Computed values

Task: estimate the B2GP-PLYP-D3(BJ)//ωB97X-D3(BJ) result for vapor-phase RuCl₂(CO)₂ splitting into neutral RuCl₂(CO) and CO fragments (remark: not checked against measurements).
Answer: bond dissociation energy at 0 K 1.84 eV